DFT results

1. trigonal HgAsP (P3m1, trigonal): r2SCAN+rVV10 first-order pressure coefficient of the electronic gap -404 meV/GPa, theoretical ∂Eg/∂(ln V) 10.1 eV, theoretical V(∂Eg^dir/∂V) 2.12 eV, bulk modulus 24.9 GPa
2. tetragonal La-Pt-Al compound LaPt2Al2 (I4/mmm, tetragonal): r2SCAN volume 19.7 Å3/atom
3. hexagonal Ca-Gd-Pd-In compound CaGdPd4In2 (P-6m2, hexagonal): r2SCAN bulk resistivity times mean free path along the axis where the product is largest 22.3 ×10⁻¹⁶ Ω m²
4. Sc6SnP2S3 (C2/m): r2SCAN bulk modulus 90 GPa
5. monoclinic Y4SnSbTe2 (P2/m, monoclinic): r2SCAN+rVV10 average Bader charge of Y 1.70 e, average Bader charge of Sn -2.01 e, average Bader charge of Sb -1.84 e, average Bader charge of Te -1.47 e
6. Sr3CaRhO6 (R-3c): r2SCAN Rh 4d orbital occupancy per atom 7.0, occupied Rh 4d band center relative to the valence band maximum -3.41 eV, O 2p orbital occupancy per atom 5.2, occupied O 2p band center relative to the valence band maximum -2.70 eV
7. monoclinic OsSbSe (P2_1/c, monoclinic): r2SCAN elastic stiffness C44 89.4 GPa, elastic stiffness C55 84.9 GPa, elastic stiffness C66 111 GPa, elastic stiffness C15 18.4 GPa, elastic stiffness C25 -17.5 GPa, elastic stiffness C35 -7.1 GPa
8. tetragonal copper manganese telluride Cu4MnTe4 (I-42m, tetragonal): r2SCAN shear elastic modulus 20.9 GPa, Young's modulus 55.8 GPa, Poisson ratio 0.33, crystallographic density Dx 6.47 g/cm3, bulk modulus 56.3 GPa, universal anisotropy index A^U 0.55
9. SrCaZr8(PO4)12 (P-1): r2SCAN+SOC valence-band spin splitting Δv 0.00 meV, valence-band linear Rashba/Dresselhaus spin-splitting coefficient 0.00 eV Å, conduction-band spin splitting Δc 0.00 meV, k-linear conduction-band spin-splitting coefficient 0.00 eV Å
10. tetragonal La-Sc-Zn compound LaSc3Zn2 (P4/mmm, tetragonal): r2SCAN average Bader charge of La -0.28 e, average Bader charge of Sc 1.17 e, average Bader charge of Zn -1.61 e
11. quadruple perovskite LaMn7O12 (C2/m, monoclinic): r2SCAN+U La 5d orbital occupancy per atom 1.1, La 5d-band center vs. EF (occupied states) -4.74 eV, La 4f orbital occupancy per atom 0.2, La 4f-band center vs. EF (occupied states) -3.60 eV, Mn 3d orbital occupancy per atom 4.9, Mn 3d-band center vs. EF (occupied states) -4.68 eV
12. monoclinic C18H18N2S2 (Cc, monoclinic): r2SCAN+rVV10 me* along b 2.0 mₑ, electron mass parallel to the c-axis 2.4 mₑ